CuZn2AlS4 [No. 121], temperature: 300, carriers: electrons, doping: 19
functional: r²SCAN's bands with HSE06's correction to the gap (without spin-orbit coupling)
computed E_CBM − E_VBM of the bands used: 3.02 eV